When K4Pd2S5O (Cm) is calculated with BLYP (remark: doubtful: it includes the strain energy of another functional's geometry), the ΔE_mix vs. C2/m K2PdO3 and C2/m K2PdS3 is 36.10 meV/atom. When K4Pd2SO5 (Cm) is calculated with GGA-PBEsol (remark: doubtful: the cell and its end members may not have kept one structure), the ΔE_mix vs. C2/m K2PdO3 and C2/m K2PdS3 is 51.06 meV/atom.